Task: estimate the PET-MAD-S 1.6 (machine-learned potential) result for neutral tantalum on the ruthenium site (Ta_Ru) in Ta2Ru intermetallic (Cmcm) (36-site supercell, μ_Ru at the Ru-rich limit).
Answer: ΔEf 1.2 eV

Q: What does PBEsol give for a neutral copper-site vacancy (V_Cu) (next to 8 Al, 5 Cu and 1 Mn) in MnCu3Al4 intermetallic (P4/mmm) (relative to the pure elements, supercell of 32 atoms)?
A: The ΔEf is 0.3 eV.

Task: estimate the HSE06 result for a neutral Ga-on-Bi antisite in Ga2BiSbO8 (Cmmm) (48-atom cell, from the pure elements) (remark: doubtful: it includes the strain energy of another functional's geometry).
Answer: ΔEf 0.5 eV

Q: What does PBEsol give for a neutral bismuth-site vacancy (V_Bi) (next to 2 Bi, 1 Sb and 3 Sn) in Sn3SbBi3 (P-1) (relative to the pure elements, supercell of 28 atoms)?
A: The ΔEf is 0.9 eV.